First-principles data

ωB97M-V//ωB97X-D3(BJ) predicts that Te⁻ formation from gaseous Te(NH2) by electron attachment with loss of neutral NH2 (remark: not checked against measurements) has a thermochemical onset at 0 K of 0.33 eV.
PBE0-D3(BJ)//ωB97X-D3(BJ) gives the gas-phase ion-pair formation e⁻ + CoCp(CO) → CoCp⁻ + CO⁺ + e⁻ (remark: not checked against measurements; a structure keeps a stray imaginary mode) a thermochemical onset at 0 K of 15.27 eV.
B2GP-PLYP-D3(BJ)//ωB97X-D3(BJ) gives the gas-phase ion-pair formation e⁻ + BMe2(SiCl3) → BMe2⁺ + SiCl3⁻ + e⁻ (remark: not checked against measurements) a thermochemical onset at 0 K of 6.93 eV.
ωB97M-V//ωB97X-D3(BJ) predicts that the gas-phase ion-pair formation e⁻ + Zr(NH2)2(NMe2) → Zr(NH2)(NMe2)⁺ + NH2⁻ + e⁻ (remark: not checked against measurements) has a thermochemical onset at 0 K of 9.48 eV.
CCSD(T)//ωB97X-D3(BJ) predicts that the gas-phase electron-impact dissociative ionization SnClBr + e⁻ → Cl⁺ + SnBr + 2e⁻ (remark: not checked against measurements) has a thermochemical onset at 0 K of 16.76 eV.
r2SCAN-D4//ωB97X-D3(BJ) predicts that the dissociative attachment process e + GeH2(GeH3) → H⁻ + GeH(GeH3) in the gas phase (remark: not checked against measurements) has a thermochemical onset at 0 K of 1.97 eV.
ωB97M-V//ωB97X-D3(BJ) predicts that the gas-phase ion-pair formation e⁻ + HfCpCl2 → HfCpCl⁺ + Cl⁻ + e⁻ (remark: not checked against measurements) has a thermochemical onset at 0 K of 8.15 eV.
PBE0-D3(BJ)//ωB97X-D3(BJ) gives the gas-phase ion-pair formation e⁻ + AlEt3 → AlEt2⁺ + C2H5⁻ + e⁻ (remark: not checked against measurements) a thermochemical onset at 0 K of 9.55 eV.
PBE0-D3(BJ)//ωB97X-D3(BJ) gives the gas-phase dissociative electron attachment e⁻ + HfHCl3 → HfHCl2⁻ + Cl (remark: not checked against measurements) a thermochemical onset at 0 K of 4.34 eV.
B2GP-PLYP-D3(BJ)//ωB97X-D3(BJ) predicts that the gas-phase dissociative ionization e⁻ + SiH2(thf) → SiH2 + THF⁺ + 2 e⁻ (thf: tetrahydrofuran) (remark: not checked against measurements) has a thermochemical onset at 0 K of 10.29 eV.
B2GP-PLYP-D3(BJ)//ωB97X-D3(BJ) predicts that the gas-phase dissociative ionization e⁻ + EtCOMe → CH3CHC(O)CH3 + H⁺ + 2 e⁻ (parent molecule: 2-butanone) (remark: this method's mean absolute error is over its lab check's limit) has a thermochemical onset at 0 K of 17.36 eV.
ωB97M-V//ωB97X-D3(BJ) predicts that the H⁻ + P(CF3)⁺ (rearranged) ion-pair channel of gas-phase PH(CF3) under electron impact (remark: not checked against measurements) has a thermochemical onset at 0 K of 10.53 eV.
CCSD(T)//ωB97X-D3(BJ) predicts that the gas-phase dissociative electron attachment e⁻ + MoEt → Mo + C2H5⁻ (remark: not checked against measurements) has a thermochemical onset at 0 K of 2.08 eV.
PBE0-D3(BJ)//ωB97X-D3(BJ) gives the gas-phase electron-impact dissociative ionization MoSCl4 + e⁻ → S⁺ + MoCl4 + 2e⁻ (remark: not checked against measurements) a thermochemical onset at 0 K of 13.10 eV.
r2SCAN-D4//ωB97X-D3(BJ) gives the gas-phase dissociative ionization e⁻ + pyridine → C5H4N (SMILES [c]1ccncc1) + H⁺ + 2 e⁻ a thermochemical onset at 0 K of 18.13 eV.
B2GP-PLYP-D3(BJ)//ωB97X-D3(BJ) predicts that the gas-phase dissociative ionization e⁻ + ZrCl4(thf) → ZrCl3(thf) + Cl⁺ + 2 e⁻ (thf: tetrahydrofuran) (remark: not checked against measurements) has a thermochemical onset at 0 K of 17.71 eV.
CCSD(T)//ωB97X-D3(BJ) predicts that Ta⁻ formation from gaseous Ta(NH2) by electron attachment with loss of neutral NH2 (remark: not checked against measurements; an atom's spin-orbit lowering may be too small) has a thermochemical onset at 0 K of 3.92 eV.
PBE0-D3(BJ)//ωB97X-D3(BJ) gives electron-impact ion-pair formation from gas-phase CH2FCN giving CH2CN⁺ and F⁻ (parent molecule: fluoroacetonitrile) (remark: not checked against measurements) a thermochemical onset at 0 K of 11.21 eV.
ωB97M-V//ωB97X-D3(BJ) predicts that the gas-phase dissociative ionization e⁻ + Al(SiMe3)Cl2 → Al(SiMe3)Cl⁺ (rearranged) + Cl + 2 e⁻ (remark: not checked against measurements) has a thermochemical onset at 0 K of 10.70 eV.
CCSD(T)//ωB97X-D3(BJ) gives the gas-phase ion-pair formation e⁻ + SnH3(SMe) → SnH3⁺ + SMe⁻ + e⁻ (remark: not checked against measurements) a thermochemical onset at 0 K of 8.73 eV.
PBE0-D3(BJ)//ωB97X-D3(BJ) predicts that the gas-phase dissociative electron attachment e⁻ + RhBr(CO) → Rh(CO)⁻ + Br (remark: not checked against measurements) has a thermochemical onset at 0 K of 1.72 eV.
B2GP-PLYP-D3(BJ)//ωB97X-D3(BJ) predicts that the gas-phase dissociative electron attachment e⁻ + NHSiMe3 → SiMe3⁻ + NH (parent molecule: trimethylsilylaminyl radical) (remark: not checked against measurements) has a thermochemical onset at 0 K of 3.09 eV.
ωB97M-V//ωB97X-D3(BJ) gives the gas-phase electron-impact dissociative ionization SnCl2(OH)2 + e⁻ → Cl⁺ + SnCl(OH)2 + 2e⁻ (remark: not checked against measurements) a thermochemical onset at 0 K of 16.65 eV.
B2GP-PLYP-D3(BJ)//ωB97X-D3(BJ) predicts that the gas-phase dissociative electron attachment e⁻ + Mg(NEt2)(OH) → Mg(NEt2)⁻ + OH (remark: not checked against measurements) has a thermochemical onset at 0 K of 3.74 eV.
CCSD(T)//ωB97X-D3(BJ) gives the gas-phase dissociative electron attachment e⁻ + GaMe(SMe) → GaMe + SMe⁻ (remark: not checked against measurements) a thermochemical onset at 0 K of -0.02 eV.
PBE0-D3(BJ)//ωB97X-D3(BJ) predicts that the gas-phase dissociative electron attachment e⁻ + SiH3(StBu) → SiH3 + StBu⁻ (remark: not checked against measurements) has a thermochemical onset at 0 K of 1.59 eV.
ωB97M-V//ωB97X-D3(BJ) gives the gas-phase dissociative ionization e⁻ + ScCl3(SMe2) → ScCl3 + Me2S⁺ + 2 e⁻ (remark: not checked against measurements) a thermochemical onset at 0 K of 9.90 eV.
ωB97M-V//ωB97X-D3(BJ) gives the gas-phase ion-pair formation e⁻ + Ni(CO)3(OH2) → Ni(CO)3⁻ + H2O⁺ + e⁻ (remark: not checked against measurements) a thermochemical onset at 0 K of 11.76 eV.
ωB97M-V//ωB97X-D3(BJ) gives the gas-phase dissociative ionization e⁻ + TaMeCl3 → TaCl3⁺ + CH3 + 2 e⁻ (remark: not checked against measurements) a thermochemical onset at 0 K of 10.49 eV.
ωB97M-V//ωB97X-D3(BJ) gives the gas-phase dissociative electron attachment e⁻ + SiCl2(OiPr) → SiCl(OiPr)⁻ + Cl (remark: not checked against measurements) a thermochemical onset at 0 K of 2.24 eV.
PBE0-D3(BJ)//ωB97X-D3(BJ) gives the gas-phase dissociative ionization e⁻ + TaO2(OH) → TaO2⁺ + OH + 2 e⁻ (remark: not checked against measurements) a thermochemical onset at 0 K of 13.52 eV.
B2GP-PLYP-D3(BJ)//ωB97X-D3(BJ) predicts that the gas-phase ion-pair formation e⁻ + SnMe3(OH) → SnMe2(OH)⁺ + CH3⁻ + e⁻ (remark: not checked against measurements) has a thermochemical onset at 0 K of 9.50 eV.